a-GaZnO (Ga:Zn = 2:1), O atom (neighbours Ga at 1.84 Å (which has 4 O), Ga at 1.84 Å (4 O), Ga at 1.87 Å (4 O); 3.92 Å from the defect) at an O vacancy holding one H (charge +1; as H on metal; the missing O was bonded to 2 Ga and 1 Zn; nearest metals Ga at 1.8 Å, Zn at 2.1 Å, Ga at 2.7 Å, Ga at 3.6 Å and Ga at 3.6 Å) | HSE06 ΔSCF on r²SCAN geometries (remark: not checked against measurements; a learned potential made the glass; without the cell's charged background, about 0.2 eV higher per unit of positive charge) | O 1s binding energy relative to the average for oxygen in the defect-free film 0.84 eV
diamond (carbon), complex of an As substitutional and the H interstitial, overall spin moment 0 μB when the defect charge is +2, 1 μB when it is +1 | HISS (remark: the pair isn't bound at some charges) | configuration coordinate displacement ΔQ for the +2/+1 transition 1.50 amu^½ Å | max. atomic displacement, +2/+1 0.60 Å
alpha-quartz GeO2 (P3121), F on O's site next to a vacancy of O, charge -1, atom: O with 2 Ge at 1.73 to 1.82 Å, 2.8 Å from the defect | PBEsol ΔSCF on r²SCAN geometries (remark: such values missed their lab check) | O 1s core-level shift (CLS) referenced to the ideal bulk crystal -1.23 eV
reaction NH2OH + GeH2(SiH3)2 → GeH(ONH2)(SiH3)2 + H2 in aqueous solution, 1 M undissociated species in pure water, implicit solvent only | r²SCAN-D4/SMD//B3LYP-D4 (remark: checked against only a few measurements) | Gibbs free energy change for the reaction at 25 °C 10.3 kJ mol⁻¹
amorphous InGaZnO_x (In/Ga/Zn molar ratio 3/2/1), In atom (bonded to 6 O; 3.73 Å from the defect) at an O vacancy holding two H (charge 0; as two H on metals; the missing O was bonded to 3 In and 1 Ga; nearest metals In at 2.1 Å, Ga at 2.2 Å, In at 2.4 Å, In at 2.4 Å and Ga at 3.7 Å) | LAK on r²SCAN geometries (remark: such values missed their lab check, which had only other elements; a learned potential made the glass) | C_Q(¹¹⁵In) -226 MHz
the Wulff shape of wurtzite (P63mc) GaN, with water at a chemical potential of -1.5 eV from a free molecule's energy at 0 K, built from the faces (0001), (10-10), (11-20) | r²SCAN+rVV10 (remark: not checked against measurements) | fraction of the total facet area that is (10-10) 72 % | fraction of the total facet area that is (0001) 28 % | fraction of the total facet area that is (11-20) 0.0 %
amorphous In-Ga-Zn oxide (In:Ga:Zn = 1:3:6), O atom (neighbours Zn at 1.96 Å (which has 4 O), Zn at 2.00 Å (4 O), Zn at 2.05 Å (4 O), Zn at 2.19 Å (4 O), In at 2.60 Å (6 O)), defect-free, quenched sample 5, 1 eV broadening, energy scale calibrated to ZnO's measured peak | LAK with a full core hole on r²SCAN geometries (remark: such values missed their lab check; a learned potential made the glass) | oxygen K-edge photoabsorption onset (defined by σ reaching 0.25 Mb) 531.99 eV | absorption-weighted mean photon energy ⟨E⟩ at the O K edge from 528 to 548 eV 538.18 eV | oxygen K-edge absorption peak energy (1st of 2 peaks) 534.5 eV | O K-edge NEXAFS peak energy (2nd peak out of 2) 539.9 eV
Ga at the Σ3 (110) twist grain boundary in bcc Mo, one solute atom per 0.84 nm² | PBEsol (remark: the same calculation in r2SCAN missed its lab check) | solute segregation energy to the lowest-energy site from a substitutional site in bulk Mo (negative if bound) -0.09 eV
organosilicate glass (SiCOH) with one methyl group to three Si (modelled as Si30C10O55H30), reaction Si-CH3 + HBr → Si-Br + CH4 of one molecule with one Si-CH3 bond, at one 1.83 Å bond picked as typical, with the attacked Si bonded to 3 O and 1 C, and the leaving C to 3 H and 1 Si at angles of 110°, 111° and 111° to the bond | rev-vdW-DF2 on r²SCAN+rVV10 geometries (remark: barely checked against measurements; the glass is a bond-switching model; probably about 0.2 eV too low, to judge by coupled cluster on molecules) | transition state energy E_TS (referenced to the free gas and pristine glass) 1.80 eV | E_act with respect to the molecule's most favorable state next to the bond 1.89 eV
tetragonal (P42/nmc) phase of ZrO2 with cation-site Al on 3.12% of cation sites and anion-site Cl on 1.56% of anion sites, fully relaxed, single Zr31AlO63Cl SQS | PBEsol (remark: the same calculation in r2SCAN+rVV10 missed its lab check) | mean static relative permittivity at constant strain 50.8 | smallest principal component of the clamped static dielectric tensor 19.7 | intermediate principal static dielectric constant at constant strain 65.3 | highest principal component of the static clamped-strain permittivity 67.5
Al3O3N in non-crystalline form, one Kr atom | r²SCAN+rVV10 (remark: not checked against measurements; a learned potential made the glass) | energy of solution at the energetically preferred site (w.r.t. the free gas, negative means bound, median of 5 model cells) 2.22 eV | zero-point-corrected solution energy at the lowest-energy site (gas-phase reference, negative when bound, median over 5 cells) 2.25 eV
Ru substituting for Al at the coincidence interface of RhAl(110) with O-terminated α-quartz SiO2(0001), most stable site, one solute atom per 1.25 nm², matched at 10:6 surface cells, rotated by 0°, SiO2 strained by 0.9% and -1.1% | r2SCAN (remark: an idealized interface, with no sites tried inside the SiO2; the partner has distorted) | nearest O neighbor distance of the Ru solute 2.04 Å | nearest Rh neighbor distance of the Ru solute 2.56 Å | nearest Al neighbor distance of the Ru solute 2.80 Å | Bader charge of the Ru solute 0.33 e | Hirshfeld magnetic moment of the Ru solute 0.87 μ_B | Voronoi polyhedral volume of the Ru solute atom 13.3 Å³
the gas-phase protolysis Rh(CH2CHCH2)3 + HBr → Rh(CH2CHCH2)2Br + CH3CHCH2 | transition-state theory with Eckart tunneling on r²SCAN-D4//ωB97X-D3(BJ) (remark: the same calculation in ωB97M-V missed its lab check on rates) | log10 k_HPL at 100 °C (k in cm³/molecule/s) -14.6 | log10 k_HPL at 200 °C (k in cm³/molecule/s) -14.4 | log10 k_HPL at 300 °C (k in cm³/molecule/s) -14.3 | log10 k_HPL at 400 °C (k in cm³/molecule/s) -14.2
Zn2SnO4 (P4122) with Mo on 12.5% of the Zn sites (3.1×10²¹ cm⁻³), periodic array of neutral dopants, site beside 6 O, at the undoped r2SCAN lattice, no spin-orbit coupling | r2SCAN (remark: not checked against measurements) | doping-induced conduction band edge shift (aligned at the host cores) -0.033 eV | spectral weight retained by the conduction band edge 94 % | Mo-projected weight of the conduction-band edge 4.0 % | conduction band edge spin splitting (minority minus majority) 0.041 eV
amorphous In-Ga oxide (In:Ga = 1:5), O atom (bonded to 3 Ga at 1.86 to 2.03 Å), defect-free, quenched sample 8 | r2SCAN (remark: such values missed their lab check; a learned potential made the glass) | C_Q(¹⁷O) 4.44 MHz | EFG asymmetry parameter η 0.88
MgZnSe2 (P-4m2), interstitial Ar, an ordered alloy, in the growth that favours it most, with chemical potentials relative to the elements of 0 eV for Ar | r²SCAN+rVV10 with HSE06 band edges (remark: a lower state may be missing; not checked against measurements) | energy of formation for net charge +2 with the electron chemical potential at the VBM 1.62 eV | energy of formation for net charge +1 with the electron chemical potential at the VBM 2.39 eV | energy of formation for net charge 0 with the electron chemical potential at the VBM 2.95 eV | energy of formation for net charge -1 with the electron chemical potential at the VBM 6.37 eV | formation energy (E_F = E_g/2) 2.95 eV